Computed values

compound	space group	case	theory	remark	result
near-interface oxygen vacancy in a-HfO2/a-SiO2, structural model 2	-	0.3 Å into the amorphous HfO2 from interface 1, total charge 0, reaction: the O vacancy + H2 → 2 H on its cations	HISS	one path at one site in one model; the H2 is bound to the site; may include a change elsewhere in the stack; not checked against measurements	transition-state energy relative to the isolated neutral site and gas-phase H2 0.98 eV; energy of the reaction-path end point relative to the neutral site and H2 at infinite separation -0.58 eV
second transition state in the aqueous cleavage of the Sn-O bond of Sn(OH)3-OGa(OH)2(H2O) (a cluster model of an oxide of In, Ga, Zn or Sn, such as IGZO or ITO) by HF with H3O⁺	-	3 further explicit waters, etchant at 1 mol/L, its parts already together, a path on which the metal first binds the new group; at this point: 2 H transfers	B3LYP-D4/C-PCM	-	imaginary-mode frequency νi (magnitude) 518 1/cm
hexagonal MoTe2	-	vanadium atom occupying a Mo lattice site, under the most favourable growth conditions for the dopant, Δμ_V = -0.95 eV and Δμ_Mo = -0.2 eV relative to the elemental phases	r2SCAN+rVV10 with HSE06 band edges	not checked against measurements	energy of formation for net charge 0 with the electron chemical potential at the VBM 0.82 eV; energy of formation for net charge -1 with the electron chemical potential at the VBM 1.17 eV; defect formation enthalpy with the Fermi energy at midgap 0.58 eV
CaF2	Fm-3m	La on Ca's site next to a vacancy of Ca, in its lowest form at each charge	r2SCAN	not checked against measurements	charge-state transition level (-1/0) referenced to the VBM 0.51 eV; linear pressure coefficient of ε(0/-1) − E_VBM 33 meV/GPa; pressure derivative of the (0/-1) level depth below the conduction-band minimum 34 meV/GPa
Ni diffusion along the (10-12)[1-210] symmetric tilt grain boundary in hcp Ru	-	-	RPBE	the same calculation in r2SCAN missed its lab check	ΔE for moving the solute from its most stable bulk Ru site to the segregation site (negative = downhill) -0.48 eV
diamond-cubic Ge	Fd-3m	Bi on Ge's site next to C on Ge's site, at the measured lattice, charge 0, spin 1/2, about C3v symmetry, nucleus: Ge with 3 Ge at 2.43 Å and 1 Bi at 2.72 Å, 4.47 Å from the atom with the most spin, mean of 3 alike	DD-PBE0 on HSE06 geometries	-	Voronoi atomic spin population ρ 0.071 electrons
wurtzite GaN	-	nearest-neighbor Zn_Ga–Zn_Ga pair, ground-state configuration in each charge state	DD-r2SCAN	not checked against measurements	relaxation volume of the defect with charge 0 3.2 Å³; rate of change of formation energy with (001) in-plane biaxial tensile strain at charge 0 6 meV/%; dE_f/dε for uniaxial stress ∥ [100] (ε > 0 in tension, q = 0, min. over orientations) 0 meV/%; dE_f/dε for uniaxial stress ∥ [100] (ε > 0 in tension, q = 0, max. over orientations) 6 meV/%
alpha-quartz SiO2	P3221, No. 154	nearest-neighbor P_Si–P_Si pair, total spin moment of 1 μB in the -1 charge state and 0 μB in the -2 charge state, with a metastable structure in the -1 charge state	HISS	one charge is never the lowest (negative U); such values missed their lab check	vertical photoluminescence energy for electron capture at charge -1 0.58 eV; E_abs for electron photoemission to the conduction band from q = -2 (vertical) 4.47 eV; vertical optical emission energy, defect to valence band, charge -2 before capture 4.50 eV; vertical photoionisation energy for hole release from charge state -1 8.39 eV